{"compound": "tetragonal Li₂Ti₂CoIrSi₂", "space_group": "P4̄m2", "method": "r2SCAN", "r2SCAN gap without the coupling [eV]": 1.26}
{"compound": "orthorhombic AgPbCuO₄", "space_group": "Imma", "method": "r2SCAN", "r2SCAN gap without the coupling [eV]": 0.16}